monoclinic ZrO₂, Ge atom occupying a Zr lattice site adjacent to a Si atom occupying a Zr lattice site (GeZr–SiZr), charge +1, spin 1/2, about C1 symmetry, nucleus: Zr with 7 O at 2.00 to 2.44 Å, 2.12 Å from the atom with the most spin by PBEsol on HSE06 geometries (remark: the isotropic part is numerically unsure by about 3 MHz; the isotropic part lacks core polarization) => ⁹¹Zr isotropic hyperfine coupling constant 8.96 MHz